Sc2TeS (space group R3m) | derived from Boltzmann transport at a constant relaxation time (r²SCAN's bands fitted to HSE06's, with spin-orbit coupling), and from Boltzmann transport with scattering in proportion to the density of states (r²SCAN's bands fitted to HSE06's, with spin-orbit coupling) | Seebeck coefficient without doping at 300 K on which both models agree: 0.0 μV/K
LaMg₂TaN₄ (space group #121) | r2SCAN | density: 6.31 g/cm³ | energy above competing phases: 40 meV/atom | cohesive energy: 5.64 eV/atom
VRe₄N₃ (space group #187) | r2SCAN | volume: 11 Å³/atom
Mg₄NiO₅ (space group #166) | r²SCAN+U (remark: the magnetic order is undecided) | lead of parallel spins over the best other order: -53 meV per magnetic atom
BaCo(SO4)2 (space group C2/m) | derived from displacements and Berry phases for the dielectric response (r²SCAN+U) | lowest polar vibration: 53 cm⁻¹
RaGeO₃ (space group #194) | HSEsol | formation energy: -2.3 eV/atom
bixbyite-type bismuth oxide | HSE06 | calculated least direct gap: 2.72 eV [observed: Bi2O3 (β, tetragonal, P-421c): band gap 2.58 eV]
pyrochlore yttrium dititanate | HSE06 | calculated band gap: 4.5 eV
ZnSnSbP (space group #9) | r²SCAN+rVV10 | volume: 26 Å³/atom
Sn₃TeS₆ (space group #5) | r²SCAN+rVV10 | volume: 26 Å³/atom
Ge₃TeSe₂ (space group #62) | r²SCAN+rVV10 | formation energy: -0.1 eV/atom
MoSI (space group F-43m), temperature: 300 | Boltzmann equation in r²SCAN | mean lattice thermal conductivity at 300 K by the Boltzmann equation in r2SCAN: 4.19 W/(m K) | lattice thermal conductivity in its worst direction at 300 K by the Boltzmann equation in r2SCAN: 4.19 W/(m K) | ratio of the best direction's lattice thermal conductivity to the worst's at 300 K by the Boltzmann equation in r2SCAN: 1.00 | mean width of the phonons, as a share of their frequency, at 300 K by the Boltzmann equation in r2SCAN: 0.73 % | share of the lattice thermal conductivity that is tunnelling between modes at 300 K by the Boltzmann equation in r2SCAN: 2.18 %
TiWRe₂ (space group #225), (110) surface plane | r2SCAN | work function: 4.8 eV
CuHgZnGaTe₄ (space group #82), temperature: 300 | r2SCAN | lattice thermal conductivity along c at 300 K by the Boltzmann equation in r2SCAN: 2.19 W/(m K)
NiV₂O₅ (space group #63) | r²SCAN+U | bulk modulus: 120 GPa
HgBe₄Te₅ (space group #119), (100) surface plane | r²SCAN+rVV10 | surface energy: 0.5 J/m2